Computed values

Compound & Space group & System & Method & Remark & Result \\
\hline
K3O3N(110) surface & I4cm, no. 108 & - & DFT (r2SCAN) & - & specific surface energy 0.27 J/m^2 \\
GaTa2 & I4/mcm, no. 140 & - & DFT (r2SCAN) & - & shear modulus μ 132 GPa; Young modulus 325 GPa \\
ilmenite-type CuVO3 & R-3 & - & DD-r2SCANH with spin-orbit coupling & - & calculated energy gap 0.98 eV \\
AlCu2Sc6 & Immm, no. 71 & - & r2SCAN+rVV10 & - & ΔE_f -0.23 eV atom⁻¹ \\
InZnBa & Pnma, no. 62 & - & DFT (r2SCAN) & - & ΔE_f -0.42 eV atom⁻¹ \\
Bi3Gd & P6_3/mmc, no. 194 & - & r2SCAN+rVV10 & - & compression modulus 57 GPa \\
WTaB(101) surface & Cmcm, no. 63 & - & DFT (r2SCAN) & - & specific surface energy 3.38 J/m^2 \\
Ti2ScN2 & Immm, no. 71 & - & r2SCAN+rVV10 & - & density 4.58 g/cm3; energy relative to competing phases 52 meV/atom; atomisation energy per atom 6.48 eV atom⁻¹; DOS at the Fermi level 0.51 per eV per atom \\
rhombohedral BiAlO3 & R3c & interstitial Cu & r2SCAN, against HSE06's band edges & - & depth of the donor charge transition level from the CBM 0.26 eV; depth of the defect's deepest level from the nearer band edge 1.79 eV; acceptor ionization energy 3.88 eV \\
In3Ga5O12 & Cm & (100) surface & DFT (r2SCAN) & - & specific surface energy 0.61 J/m^2 \\
PbTeO3 & P2_1/m, no. 11 & - & r2SCAN+rVV10 & - & total magnetic moment per atom 0.00 Bohr magnetons per atom \\
tetragonal MoBaO4 & - & - & r2SCAN+U ΔSCF, scaled to measurement & - & estimated lowest 4f→5d absorption energy of Ce³⁺ 3.70 eV \\
AlZn3Ba4(100) surface & Pmm2, no. 25 & - & DFT (r2SCAN) & on the Ba2ZnAl side of (100), N next to Ba, H to Al and Ba & r2SCAN NH3(g) dissociative chemisorption barrier 0.30 eV; r2SCAN NH3* dissociation barrier 0.92 eV; r2SCAN TS energy for NH3 dissociation relative to the gas-phase molecule and clean surface 0.296 eV; r2SCAN dissociative adsorption energy of NH3 (adjacent fragments) -1.02 eV \\
Al2Cu2Te3S & C2, no. 5 & - & r2SCAN+rVV10 & no self-trapped carrier was found & self-trapping energy of the hole polaron 0.00 eV \\
Al4Ag4Sr3 & Immm, no. 71 & - & DFT (r2SCAN) & - & compression modulus 50 GPa \\
thenardite-type Cd2SiO4(001) surface & - & - & DFT (r2SCAN) & - & specific surface energy 0.96 J/m^2 \\
Ca2Cu2Ga & Immm & (001) surface & DFT (r2SCAN) & - & r2SCAN molecular adsorption energy of N2 -0.42 eV \\
Ga2CaTe4(131) surface & Cccm, no. 66 & - & DFT (r2SCAN) & - & specific surface energy 0.28 J/m^2 \\
PtOsNb6(111) surface & Pm-3, no. 200 & - & DFT (r2SCAN) & - & E_vac − E_F 3.70 eV \\
Ag3Sb4Te8 & R-3m, no. 166 & - & r2SCAN+rVV10 & - & density 6.98 g/cm3; energy relative to competing phases 10 meV/atom; atomisation energy per atom 2.82 eV atom⁻¹; DOS at the Fermi level 0.36 per eV per atom \\
BiDy3O3(010) surface & C2/m, no. 12 & atoms: as cut & DFT (r2SCAN) & 4f levels left out & IE (semilocal DFT) 3.25 eV; depth of the conduction band minimum below the vacuum level in semilocal DFT 2.80 eV \\
In8ZnBi8Sr7Ba8O48 & P1, no. 1 & - & B3LYP & - & density 7.06 g/cm3; energy relative to competing phases 32 meV/atom \\
GaNbHfC & P-3m1, no. 164 & - & DFT (r2SCAN) & - & surface energy γ of the lowest-energy face in its most stable termination 1.85 J/m^2; work function Φ for the most stable facet and termination 4.33 eV \\
defect chalcopyrite Ga2ZnS4(101) surface & - & - & r2SCAN+rVV10 & may be polar & specific surface energy 0.73 J/m^2 \\